Q: What does r2SCAN+D3(BJ)-ATM+SOC give for Hf$_2$ZrS$_6$ [Cm] (+2% uniaxial strain along [100], other dimensions held)?
A: The strain-induced change in total energy is 3.820 meV per atom and the axial stress under uniaxial loading (tensile positive) is 2.695 GPa.

Task: estimate the DFT-PBEsol result for B$_2$NAs [P$\bar{4}$m2] (-0.8% uniaxial strain along [001]).
Answer: strain-induced change in total energy 0.793 meV per atom and axial stress under uniaxial loading (tensile positive) -3.209 GPa

Q: What does PET-OMat-S+D3(BJ) (machine-learned potential) give for RbK5P2 [P3m1] (+1.5% biaxial strain in the (0001) plane)?
A: The strain-induced change in total energy is 1.856 meV per atom and the mean in-plane stress (negative in compression) is 0.554 GPa.

Q: What does r2SCAN+D3(BJ) give for 2H delafossite AgAlO$_2$ (-1.5% biaxial strain in the (11-20) plane)?
A: The strain-induced change in total energy is 7.251 meV per atom and the mean in-plane stress (negative in compression) is -7.312 GPa.

Q: What does PET-OMAD-S (machine-learned potential) give for α-GeTe [R3m] (+3% uniaxial strain along [11-20])?
A: The strain-induced change in total energy is 3.987 meV per atom and the axial stress under uniaxial loading (tensile positive) is 1.594 GPa.

Q: What does DFT-r2SCAN give for AgAl$_4$ [R$\bar{3}$m] (+1% uniaxial strain along [11-20])?
A: The strain-induced change in total energy is 0.631 meV per atom and the axial stress under uniaxial loading (tensile positive) is 1.331 GPa.

Task: estimate the r2SCAN+D4 result for CdSiPBi [I2$_1$2$_1$2$_1$] (+2.4% uniaxial strain along [010], other dimensions held).
Answer: strain-induced change in total energy 3.944 meV per atom and axial stress under uniaxial loading (tensile positive) 1.966 GPa

Q: What does PET-OMat-S (machine-learned potential) give for Ca$_5$NbO$_6$ [C2/m] (+1.2% uniaxial strain along [100])?
A: The strain-induced change in total energy is 1.083 meV per atom and the axial stress under uniaxial loading (tensile positive) is 2.113 GPa.